Compound & Symmetry & System & Theory & Result \\
\hline
CrCo$_{2}$Zn & Fm$\bar{3}$m & - & GGA-PBEsol & density of states within about 0.2 eV of the Fermi level 1.216 states/eV per atom; mean Fermi velocity 1.231 10⁵ m/s; spin polarisation near the Fermi level 90.50 %; shear modulus (Hill average) 59.84 GPa; Young's modulus (Hill average) 165.2 GPa; elastic constant C11 251.8 GPa \\
Ru2CoAl4 & R-3m & - & r2SCAN+rVV10 & density of states within about 0.2 eV of the Fermi level 0.489 states/eV per atom \\
PtTe & R3m & - & optB88-vdW & density of states within about 0.2 eV of the Fermi level 0.484 states/eV per atom \\
ScPt & Pm$\bar{3}$m & on the lattice of ScNi & GGA-PBEsol & density of states within about 0.2 eV of the Fermi level 0.605 states/eV per atom; mean Fermi velocity 7.301 10⁵ m/s \\